Computed values

According to r²SCAN+rVV10 with HSE06 band edges, I4/mcm Mo2B(101) on I4/mmm Rb2CaH4(001) (remark: this method failed a lab check: a barrier's change between two metals on one substrate) has an electron barrier of 1.12 eV and a hole barrier of 3.30 eV. According to r²SCAN with HSE06 band edges, H-terminated diamond (001) with a Be overlayer (remark: this method failed its lab check) has an electron barrier of 4.93 eV and a hole barrier of 0.36 eV. At the r²SCAN+rVV10 with HSE06 band edges level, zinc-blende BN (110) contacted by CuAu-type NbIr (101) (remark: this method failed a lab check: a barrier's change between two metals on one substrate) shows an electron barrier of 3.03 eV and a hole barrier of 2.76 eV. At the r²SCAN with HSE06 band edges level, ZnO (10-10) with a Ni2In overlayer (remark: this method failed its lab check) shows an electron barrier of 0.07 eV and a hole barrier of 2.43 eV.